Computed values

formula & space group & theory & remark & mixing energy relative to LaScGa$_2$ and LaHfGa$_2$ in the P4/mmm structure [meV atom⁻¹] \\
\hline
La$_3$Hf$_2$ScGa$_6$ & No. 65 & vdW-DF2 & doubtful: the cell and its end members may not have kept one structure & -0.993 \\
La$_3$HfSc$_2$Ga$_6$ & No. 65 & PET-MAD-S 1.6 (machine-learned potential) & doubtful: the cell and its end members may not have kept one structure & 5.292 \\